Computed values

Crystal	Space group	System	Functional	Remark	Result
Zr6N2O(001)	Pnnm, no. 58	14.6 Å film	hybrid DFT (HSE06)	-	calculated band gap 0.00 eV
Ga4TeSeS2	Pm, no. 6	-	DFT (LDA)	doubtful: it includes the strain energy of another functional's geometry	formation energy -0.54 eV atom⁻¹
NiAgF2(11-20)	R-3m, no. 166	8.7 Å film	SevenNet-l3i5 (machine-learned potential)	-	surface energy per unit area 0.62 J/m^2
TaMoFe4	-	(10-10) surface slab, about 8 Å thick, with Mn for the outermost Fe	DFT (PBEsol)	-	mean density of states in a window of roughly ±0.2 eV centred on EF 1.299 states/eV per atom; electron spin polarization in an energy window around EF -3.41 %; highest spin moment of any atom 3.169 μB
CaGa2SnO6	R-3, no. 148	-	DFT (LDA)	-	formation energy -2.28 eV atom⁻¹
KLi2As	Pmmn, no. 59	point defect Mn_Li, 1 in 32	r²SCAN+rVV10	doubtful: it includes the strain energy of another functional's geometry	energy of substitution 1.49 eV
SrNiAs2	C2/c	P substituting for As (4-fold site), 1 in 16	hybrid DFT (HSE06)	-	mean density of states in a window of roughly ±0.4 eV centred on EF 0.294 states/eV per atom
Cu2HgSnS2Te2	Fmm2	Na substituting for Hg, 1 in 4	BEEF-vdW	-	mean density of states in a window of roughly ±0.4 eV centred on EF 0.346 states/eV per atom
Ga2Al4P3As3	Cm, no. 8	point defect Si_P (site 3 of 3), 1 in 6	r²SCAN+D3(BJ)-ATM	doubtful	total spin moment ms of the cell 0.000 μB; highest spin moment of any atom 0.000 μB
NiAuSn4	P4/mmm	-	PBEsol+DMFT	-	maximum PM-phase persistent d-shell moment 0.041 μB; maximum instantaneous local moment of a d shell 0.952 μB; quasiparticle mass enhancement 1.074
NiAu7	Fm-3m	Pt substituting for Au (next to 10 Au and 2 Ni), 1 in 28	r²SCAN-L	doubtful	mean density of states in a window of roughly ±0.4 eV centred on EF 0.522 states/eV per atom
La2TiIr3Si4	P-4m2	-	DFT (PBEsol)	-	mean density of states in a window of roughly ±0.4 eV centred on EF 0.646 states/eV per atom
LiLuS2	I41/amd, no. 141	-	PET-OMAD-S (machine-learned potential)	-	incompressibility 60 GPa
B4NP2As	Cm	(010) surface, 4.6 Å film	DFT (LDA)	doubtful: the gap is so narrow that the bands may be crossed or inverted	calculated band gap 0.03 eV
RbNiBr3(10-10)	P63/mmc, no. 194	6.3 Å film	SevenNet-l3i5 (machine-learned potential)	not the ground state	surface energy per unit area 0.06 J/m^2
HfTa4Ir5	P4/mmm	(110) surface, 8.1 Å film	r²SCAN+SOC	-	vacuum work function 4.47 eV
Ba2OHI	C2/m	-	DFT (r2SCAN)	-	CBM effective mass 1.21 mₑ
LaPdPb(10-10)	P-62m, no. 189	6.7 Å film	DFT (PBEsol)	-	mean density of states in a window of roughly ±0.2 eV centred on EF 0.871 states/eV per atom
Hf3NbCN2	Imm2	(010) surface, 4.5 Å film	DFT (PBEsol)	-	surface energy per unit area 1.75 J/m^2
MgCdSe2	R-3m	(11-20) surface, 7.9 Å film	DFT (PBEsol)	-	surface energy per unit area 0.61 J/m^2
CoAsO4	Pnc2, no. 30	point defect Va_Co⁰, 48-atom cell	DFT (r2SCAN)	-	total spin moment ms of the cell 3 μB; highest spin moment of any atom 0.558 μB
Y5S6	C2/m	-	DFT (r2SCAN)	-	shortest interatomic distance 2.733 Å
La3Au8In3	P-1, no. 2	point defect Au_La⁰ (17-fold site), 28-atom cell	DFT (r2SCAN)	-	mean density of states in a window of roughly ±0.4 eV centred on EF 0.449 states/eV per atom
CrP2	-	(100) film, about 7 Å thick	PBEsol+SOC	-	vacuum work function 4.70 eV